First-principles data

| crystal | symmetry | case | method | result |
|---|---|---|---|---|
| ordered AuGaTe1.5Se0.5 | C2, #5 | -2.4% isotropic strain within the (001) plane | SevenNet-l3i5 (machine-learned potential) | lowest optical phonon at the zone centre (negative if imaginary) 11.93 cm⁻¹ |
| Pd3In2S2 | R-3m, #166 | - | vdW-DF3-opt1 | density of states within about 0.2 eV of the Fermi level 0.430 states/eV per atom |
| Ca2CdTe3 | P-3m1 | - | DFT-LDA | hole mass (harmonic mean over directions) 0.347 m_e; shear modulus (Hill average) 25.92 GPa; Young's modulus (Hill average) 66.35 GPa; elastic constant C11 84.50 GPa; elastic constant C12 31.82 GPa |
| ZrTi2N3 | P-6m2, #187 | - | r²SCAN | theoretical band gap 0.0 eV |
| IrCuGa4 | P4/mmm | - | BLYP | density of states within about 0.2 eV of the Fermi level 0.502 states/eV per atom |
| LiYRhBi | F-43m, #216 | - | TM | formation energy -0.7 eV per atom |
| ZrAgAl2 | P4/mmm, #123 | - | HSE | lowest optical phonon at the zone centre (negative if imaginary) 107.2 cm⁻¹ |
| SrMg4Sc | F-43m, #216 | [110] axis strained uniaxially by +2.4% | HSE | density of states within about 0.2 eV of the Fermi level 0.589 states/eV per atom; energy relative to the unstrained cell 2.093 meV/atom; uniaxial stress, positive in tension 1.171 GPa |
| Ti4TaCo3 | P4/mmm, #123 | [110] axis strained uniaxially by +0.8% | r²SCAN | density of states within about 0.2 eV of the Fermi level 0.966 states/eV per atom; energy relative to the unstrained cell 0.357 meV/atom; uniaxial stress, positive in tension 1.206 GPa |
| AgPd | I4_1/amd, #141 | - | r²SCAN | volume 16 Å³ per atom |
| NbPdGe | P-62m, #189 | - | GGA-PBEsol | volume 16 Å³ per atom |
| Fr2ZnTe2 | Ibam, #72 | - | PET-MAD-S 1.6 (machine-learned potential) | bulk modulus 12 GPa |